Calculated properties

r²SCAN predicts that orthorhombic Co₄W₂Si₃Ge (Amm2) has a mean interatomic distance between germanium and its 5 nearest neighbouring atoms of 2.274 Å.